DFT results

* 4H-carborundum [P6_3mc], N at an interstitial site adjacent to N at an interstitial site (N_i–N_i), 4H polytype, charge +1, spin 1/2, about C1 symmetry, nucleus: C with 4 Si at 1.79 to 1.90 Å, 2.81 Å from the atom with the most spin: PBEsol on HSE06 geometries (remark: this charge is never the stable one) carbon-13 contact hyperfine coupling 17.9 MHz, dipolar part of the ¹³C hyperfine interaction, (A∥ − A_iso)/2 3.67 MHz, net spin within the atom's Voronoi cell 0.033 electrons